DFT results

At the HSE06 hybrid DFT level, a hydrogen interstitial paired with an oxygen interstitial in zinc-blende SiGe [F$\bar{4}$3m, no. 216] (an ordered alloy, charge 0, spin 1/2, about Cs symmetry, nucleus: Ge with 3 Si at 2.38 to 2.39 Å and 1 O at 2.60 Å, with the most spin) (remark: this charge is never the stable one) shows a site spin magnetisation (Voronoi-cell integration) of 0.456 electrons, a s-orbital spin population in the atom's PAW sphere of 0.038 electrons and a PAW-sphere p spin population of the atom of 0.222 electrons.

According to r2SCAN on HSE06 geometries, a substitutional arsenic atom paired with a substitutional zinc atom in Si (charge +1, spin 1, about C3v symmetry, nucleus: Si with 4 Si at 2.36 to 2.37 Å, 5.94 Å from the atom with the most spin, mean of 6 alike) (remark: the ground state is unsure; probably depends on the cell's size) has a site spin magnetisation (Voronoi-cell integration) of 0.030 electrons.

According to r2SCAN on HSE06 geometries, a chlorine-for-carbon substitution in 3C-SiC [F$\bar{4}$3m, no. 216] (3C polytype, charge +2, spin 1/2, about Td symmetry, nucleus: C with 4 Si at 1.88 to 1.89 Å, 3.27 Å from the atom with the most spin, mean of 12 alike) (remark: the cell is far too small for this state) has a site spin magnetisation (Voronoi-cell integration) of 0.003 electrons.

At the r2SCAN on HSE06 geometries level, a germanium-for-silicon substitution paired with a phosphorus-for-silicon substitution in α-quartz SiO$_{2}$ [P3$_{2}$21, no. 154] (charge 0, spin 1/2, about C1 symmetry, nucleus: Si with 4 O at 1.60 to 1.62 Å, 3.19 Å from the atom with the most spin) (remark: this charge is never the stable one) shows a site spin magnetisation (Voronoi-cell integration) of 0.007 electrons.